DFT results

- Sc- and Nb-codoped o-HfO2 (Pca2₁), Sc at 12.5% and Nb at 12.5% of the cation sublattice, stress-free, one quasi-random Hf24Sc4Nb4O64 cell, uniform polarization reversal through the tetragonal structure: r²SCAN+rVV10 volume per cation site (at the transition state) 33.01 Å³, calculated band gap (at the transition state) 3.6 eV